When a Zn atom (neighbours O at 1.91, 1.97 and 2.03 Å; H at 1.67 Å; nearest metal Ga at 3.08 Å; 1.58 Å from the defect) at an O vacancy holding one H (charge -1; as H on metal; the missing O was bonded to 2 In, 1 Ga and 1 Zn; nearest metals Zn at 1.6 Å, Ga at 2.2 Å, In at 2.4 Å, Ga at 3.1 Å and In at 3.3 Å) in am-InGaZnO4 is calculated with r2SCAN meta-GGA (remark: not checked against measurements; a learned potential made the glass; metals trap two of the electrons, and in HSE06 such forms are almost never as stable as charge +1; without the cell's charged background, about 0.2 eV higher per unit of positive charge; with the core hole its sign may differ), the initial-state Zn 1s binding-energy shift (relative to its element's mean in the defect-free film) is 0.43 eV and the initial-state Zn 1s binding-energy shift (relative to the same atom without the defect) is 0.33 eV.